C₁₇H₉Cl₂NO₃Pb (P1̄, No. 2) by r2SCAN+rVV10 shifted to the HSE06 gap -> refractive index in the long-wavelength limit 2.08, optical dielectric constant 4.32, index of refraction at 589 nm 2.41, long-wavelength birefringence 0.611, birefringence Δn at 589 nm 1.121, photon energy at which the direct absorption coefficient reaches 1 μm⁻¹ 2.28 eV